Simulation summary

Calculations on YSeS [Immm] with r²SCAN + SOC (remark: The undoped crystal's own electrons and holes change the coefficient by 10 μV/K or more up to 10¹⁸ per cm³ at 600 K and up to 10²⁰ at 900 K, and the second set's often at heavier doping and lower temperature too. Those values, of which some even have their sign reversed, hang on the gap, and on giving electrons and holes the same relaxation time. r2SCAN usually makes a gap too narrow. HSE06 gives these bands a gap of 1.24 eV) yield a 600 K conductivity-to-relaxation-time ratio (undoped) of 0.037 ×10¹⁸ per Ω m s and a 900 K conductivity-to-relaxation-time ratio (undoped) of 0.58 ×10¹⁸ per Ω m s.